RPBE//rev-vdW-DF2 gives cyclo[CCH(O)CHCHCHCH] adsorbed on Ir(211) (remark: the same calculation in rev-vdW-DF2 missed its lab check) a formation energy referenced to gas-phase H2O, CH4 and H2 of 8.53 eV.

RPBE gives a lone ruthenium atom adsorbed on the (10-11) plane of its own hcp crystal (Ru) (unreconstructed surface, lowest-energy termination) (remark: not checked against measurements) an E_form vs. bulk of 0.71 eV.

HISS gives an interstitial O2 molecule in amorphous In-Zn oxide (In:Zn = 1:5) (mean over sites beside voids, Fermi level at the conduction band minimum, against O2 gas) (remark: a learned potential made the glass; not checked against measurements, and a related check on crystals missed; without dispersion; the sites that gave a value needn't be typical) a defect formation energy E^f[X^q] for q = 0 of 1.46 eV.

HSE06 gives interstitial N2 in a-In2O3 (adjacent to a void, where the charge 0 state is an N2 molecule with no metal bound to either N, Fermi energy at the conduction band edge, relative to gaseous N2) (remark: a learned potential made the glass; not checked against measurements; without dispersion; one site in one model) a defect formation energy E^f[X^q] for q = 0 of 1.41 eV.

HISS gives amorphous indium gallium zinc oxide (In:Ga:Zn = 4:2:3 in atomic ratio) with interstitial fluorine (fluoride site in the -1 state, F bound to 2 In (2.09, 2.09 Å), EF at the CB edge, ref. ½F2) (remark: a learned potential made the glass; not checked against measurements; one site in one model; includes a lasting rearrangement of the glass) a defect formation energy E^f[X^q] for q = -1 of -4.71 eV.

DD-PBE0 predicts that interstitial O in amorphous In-Ga oxide (In:Ga = 1:5) (at a site where it rests at charge 0 as a peroxide ion, with O bonded to Ga at 1.97 Å, Ga at 2.01 Å, and O bonded to Ga at 1.92 Å, Ga at 2.02 Å, Fermi level at the conduction band minimum, against ½O2) (remark: a learned potential made the glass; not checked against measurements, and a related check on crystals missed; a single hole may be bound too weakly; one site in one model) has a defect formation energy E^f[X^q] for q = -1 of -0.07 eV.

HSE06 (relaxed in HSE06) gives substitutional F on the O site in amorphous In-Zn-O (In:Zn = 2:1) (O site originally coordinated by two Zn (2.07, 2.10 Å) and two In (2.17, 2.32 Å), Fermi level at the CBM, relative to ½F2 and ½O2) (remark: a learned potential made the glass; not checked against measurements; one site in one model) a defect formation energy E^f[X^q] for q = +1 of -1.76 eV.

optB88-vdW//rev-vdW-DF2 gives B adatom on the Rh(111) surface with an initial B areal density of 23.8 nm⁻² (slab area 1.01 × 10⁻¹⁴ cm² per cell) (remark: the same calculation in rev-vdW-DF2 missed its lab check on clean surfaces; the surface itself rearranges; the layer has a lower arrangement that the search missed) a ΔE_form (ref. BH3(g) and H2(g)) of -1.77 eV and an adsorption energy penalty vs. the clean surface (positive = weaker binding) of -0.63 eV.

PBEsol on r2SCAN geometries predicts that a neutral vacancy on the molybdenum sublattice (VMo) in Mo2C (dimolybdenum carbide) [#60] (remark: not checked against measurements) has a formation energy referenced to bulk Mo of 2.93 eV.

RPBE//rev-vdW-DF2 predicts that MoO2(NH)Br2 adsorbed on Mo/N-terminated β-Mo2N(001) (remark: the same calculation in rev-vdW-DF2 missed its lab check; some starts fell apart, so it may be short-lived) has an energy of formation from Mo(s), HBr(g), NH3(g), H2O(g) and H2(g) of -3.73 eV.

HSE06 (relaxed in HSE06) predicts that one N atom replacing one O atom in a-InGaZnO4 at a reduced density of 5.24 g/cm³ (O site originally coordinated by two Zn (2.02, 2.04 Å) and two In (2.22, 2.23 Å), Fermi level at the CBM, relative to ½N2 and ½O2) (remark: a learned potential made the glass; not checked against measurements, and a related check on crystals missed; one site in one model; includes a lasting rearrangement of the glass) has a defect formation energy E^f[X^q] for q = +1 of 5.77 eV.

r2SCAN+rVV10//rev-vdW-DF2 predicts that B adatom on the Mo(321) surface with an initial B areal density of 23.4 nm⁻² (slab area 1.11 × 10⁻¹⁴ cm² per cell) (remark: the same calculation in rev-vdW-DF2 missed its lab check on clean surfaces; the layer has a lower arrangement that the search missed) has a ΔE_form (ref. BH3(g) and H2(g)) of -0.88 eV and an adsorption energy penalty vs. the clean surface (positive = weaker binding) of 0.55 eV.